Simulation summary

At the MS0 level, monoclinic K2CaIBr3 in No. 8 (+3% uniaxial strain along [010], other dimensions held) shows a strain energy of 3.264 meV/atom and a uniaxial stress (tension positive) of 1.048 GPa. At the DFT (r2SCAN) level, Cs3TeO3F3 in R3 (remark: doubtful) shows a hole conductivity effective mass (directional harmonic mean) of 7.480 m0. At the hybrid DFT (HSE06) level, ZnMoN2 in P63mc (+1% biaxial strain in the (10-10) plane) (remark: doubtful) shows a calculated lowest direct band-gap energy E_dir of 1.922 eV. At the DFT-PBEsol level, rhombohedral CdAlAsS in No. 160 (remark: without LO-TO splitting) shows a highest-frequency Γ mode without LO–TO splitting of 408 1/cm. At the PET-OMat-S (machine-learned potential) level, CaAgZnSi2 in I-4m2 (-1.5% biaxial strain in the (001) plane) (remark: without LO-TO splitting) shows a highest-frequency Γ mode without LO–TO splitting of 442 1/cm. At the HISS level, HfZr2S4Se2 in P-3m1 shows a calculated electronic band gap of 1.59 eV. According to DFT-PBEsol, tetragonal ordered Mg0.25Cd0.25Zn0.5Se in No. 121 (remark: doubtful) has an average ε∞ of 6.703 and an orientationally averaged refractive index in the long-wavelength limit of 2.589. At the DFT-PBEsol level, monoclinic LiCu3O2 in No. 3 shows a bulk modulus K of 90 GPa. According to N12-SX, PdFeOTe in P4/nmm (at 4.5 GPa) has a largest atomic spin magnetic moment of 3.329 μ_B. According to hybrid DFT (HSE06), tetragonal ordered Cs0.25Rb0.75MgBi in No. 107 has a cell volume per atom of 36.9 Å³ per atom. At the DFT-PBEsol level, cubic MgAuSn in No. 216 (on the lattice of MgCuSn) shows a bulk resistivity at room temperature of 5.0 micro-ohm cm. At the DFT-PBEsol level, rhombohedral ordered Mg0.75Zn0.25Se in No. 166 shows a lowest optical-branch frequency at the BZ center (negative for an imaginary mode) of 52.19 1/cm. According to hybrid DFT (HSE06), rhombohedral RbScTe2 in No. 166 (+1% uniaxial strain along [1-100]) has a calculated electronic band gap of 1.64 eV. According to HSEsol+SOC, monoclinic La2AgAuIn2Ga4 in No. 5 (-1.6% biaxial strain in the (001) plane) has a calculated electronic band gap of 0.00 eV. At the hybrid DFT (HSE06) level, monoclinic BeZn3TeS3 in No. 8 shows a calculated electronic band gap of 3.01 eV. At the rVV10 level, rhombohedral ordered Zr0.75Ti0.25S2 in No. 166 shows a calculated lowest direct band-gap energy E_dir of 0.475 eV. At the DFT (LDA) level, TiSn3S7Se in R3m (remark: doubtful: it includes the strain energy of another functional's geometry) shows a formation energy per atom of -0.72 eV atom⁻¹. According to SevenNet-l3i5 (machine-learned potential), orthorhombic Mo2TaSi3 in No. 38 (remark: without LO-TO splitting) has a highest-frequency Γ mode without LO–TO splitting of 339 1/cm. At the DFT-PBEsol level, tetragonal MoNb2Si2 in No. 127 shows a DOS near EF (about ±0.2 eV) of 0.610 states/eV per atom, a G_Hill of 128.4 GPa, a VRH Young's modulus of 322.2 GPa, an elastic constant C11 of 392.4 GPa, an elastic constant C12 of 145.9 GPa and an elastic constant C13 of 148.9 GPa. At the DFT (LDA) level, tetragonal NbCd2Ag in No. 123 shows a cell volume per atom of 17.6 Å³ per atom. At the DFT (r2SCAN) level, trigonal TiV2WN4 in No. 156 shows a formation energy per atom of -1.21 eV atom⁻¹. At the DFT-PBEsol level, Ba2Sr2Ti2Se5S3 in P1 shows a bulk modulus K of 31 GPa. At the hybrid DFT (HSE06) level, Pt2AuZn3 in P4/mmm (remark: without LO-TO splitting) shows a highest-frequency Γ mode without LO–TO splitting of 209 1/cm. According to PBEsol+SOC, rhombohedral CoPtF6 in No. 148 (-1.6% biaxial strain in the (10-10) plane) has a net magnetization of 0.37 Bohr magnetons per atom. At the SCAN+rVV10 level, monoclinic ordered BaAgBiSe0.5S2.5 in No. 6 (remark: doubtful: it includes the strain energy of another functional's geometry) shows a formation energy per atom of -1.01 eV atom⁻¹. At the WC level, orthorhombic MnPtNi4 in No. 65 shows a DOS near EF (about ±0.2 eV) of 1.079 states/eV per atom, a degree of spin polarisation around EF of -39.31 % and a largest atomic spin magnetic moment of 3.338 μ_B. At the HSE12 level, trigonal ordered InP0.5As0.5 in No. 156 shows a calculated electronic band gap of 1.10 eV. At the DFT (r2SCAN) level, hexagonal BaAu3Ga2 in No. 191 (on the lattice of BaPd3Ga2) shows a bulk resistivity at room temperature of 35.5 micro-ohm cm. At the HSE12s level, 8H-SiC in No. 186 shows a calculated electronic band gap of 2.67 eV. As measured, it has a band gap of 2.86 eV (8H, indirect, exciton gap). At the DFT-PBEsol level, Ni4AuCuSn2 in Amm2 shows a bulk modulus K of 171 GPa. At the DFT-PBEsol level, 2H-YCuO2 in No. 194 (+1% biaxial strain in the (0001) plane, other dimensions held) shows a lowest optical-branch frequency at the BZ center (negative for an imaginary mode) of 40.18 1/cm, an average ε∞ of 5.025, an orientationally averaged refractive index in the long-wavelength limit of 2.242 and a birefringence n∥ − n⊥ relative to the optic axis of -0.131. At the DFT (r2SCAN) level, InGa2As3 in Imm2 shows a calculated lowest direct band-gap energy E_dir of 0.517 eV.